Task: estimate the DFT-LDA result for NbOI2-structured monolayer ZrOI2 (after relaxation of an initially polar structure) (remark: not checked against measurements; it has no polar well).
Answer: periodicity along the metal-oxygen chain axis 3.951 angstrom, halogen-bridged lattice constant 8.076 angstrom, height difference h between the uppermost and lowermost atomic planes 4.15 angstrom and metal dimerization, long minus short metal-metal distance across the halogen bridges 0.001 angstrom

Task: estimate the DFT (PBEsol) result for NbOI2-structured monolayer TiOCl2 (after relaxation of an initially polar structure) (remark: not checked against measurements).
Answer: periodicity along the metal-oxygen chain axis 3.751 angstrom, halogen-bridged lattice constant 6.904 angstrom, height difference h between the uppermost and lowermost atomic planes 3.34 angstrom, metal dimerization, long minus short metal-metal distance across the halogen bridges 0.000 angstrom, in-plane P_2D 216 pC/m and Z_eff per metal atom over its polar displacement 9.4 e

Q: What does DFT-LDA give for 2D NbOI2 (monolayer, NbOI2 prototype) (+4% strain along the halide-bridged axis only, chain axis clamped, geometry relaxed from a polar starting point) (remark: not checked against measurements; it has no polar well)?
A: The periodicity along the metal-oxygen chain axis is 3.834 angstrom, the halogen-bridged lattice constant is 7.698 angstrom, the height difference h between the uppermost and lowermost atomic planes is 4.46 angstrom, the metal dimerization, long minus short metal-metal distance across the halogen bridges is 1.281 angstrom, the 2-dimensional stress along the metal–oxygen chain axis, positive when tensile is 0.09 N/m and the 2D stress along the halide-bridging axis, tensile taken as positive is 2.49 N/m.